Y2Al3Si(111) slab (Pmm2); the study of adsorption in HSE06+D4 (starting from r2SCAN's structures); Cl* adsorption energy ΔE_ads (hybrid DFT, HSE06+D4) -2.23 eV
Ti4C3N(01-18) slab (R-3m); the study of adsorption in HSE06+D4 (starting from r2SCAN's structures); Cl* adsorption energy ΔE_ads (hybrid DFT, HSE06+D4) -0.93 eV
Ti3GeC2 (P63/mmc), (10-10) surface; the study of adsorption in HSE06+D4 (starting from r2SCAN's structures); Cl* adsorption energy ΔE_ads (hybrid DFT, HSE06+D4) -1.85 eV